Calculated properties

Compound & Case & Functional & Remark & Result \\
\hline
reaction Ir(hfac)(CO)2* → Ir(hfac)(CO)* + CO* on Ir(111) precovered with 4.3 C2H5 per nm² & 1.61 nm² cell, hfac: hexafluoroacetylacetonate & RPBE//rev-vdW-DF2 & any barrier to entering the layer is left out & E$_{a}$,app (from the gas-phase reactant) 1.65 eV \\
(001)-oriented monoclinic HfO$_{2}$ on amorphous SiO$_{2}$ & O vacancy (charge +2; 5.9 Å into the monoclinic HfO2 from the interface; nearest its centre are O at 2.1 Å, Hf at 2.3 Å and Hf at 2.3 Å) in a stack & PBEsol on HSE06 geometries & atoms' shifts narrowly missed their lab check; one small model of the interface & initial-state O 1s XPS shift produced by the defect at a single atomic site 2.1 Å from its center 0.86 eV; defect-induced ΔE$_{B}$(Hf 4f) (initial state, averaged over 2 atoms 2.3 Å from the defect center, lower of 2 distinct values there) 0.46 eV; change in Hf 4f binding energy on introducing the defect (initial-state model, single atom, higher in value of 2 kinds of site 2.3 Å from the defect centre) 0.55 eV; initial-state O 1s XPS shift produced by the defect at a single atomic site 2.3 Å from its center 0.71 eV; initial-state O 1s XPS shift produced by the defect at a single atomic site 2.4 Å from its center 0.61 eV; initial-state O 1s BE shift due to the defect for the atom with the lower of 2 distinct values 2.7 Å from its center 0.44 eV \\
pristine (10$\bar{1}$0) facet of AlN & recoil ejection of Al from the surface, θ = 50° from the outward normal, φ random over open azimuths, Al with 3 Al-N surface bonds sitting 0.21 Å beneath the highest atom, E$_{R}$ = 22.91 eV, 0.93 nm² cell, T = 0 K, one trajectory & r²SCAN molecular dynamics & - & F$_{restoring}$ on Al at t = 58.77 fs 1.82 eV/Å; F$_{restoring}$ on Al at t = 75.92 fs 0.67 eV/Å; F$_{restoring}$ on Al at t = 96.04 fs 0.32 eV/Å \\
gas-phase dissociative ionization e⁻ + Ti(CH2tBu)Cl3 → Ti(CH2tBu)Cl2⁺ (rearranged) + Cl + 2 e⁻ & - & B2GP-PLYP-D3(BJ)//ωB97X-D3(BJ) & not checked against measurements & reaction threshold energy from thermochemistry at 0 K 11.16 eV \\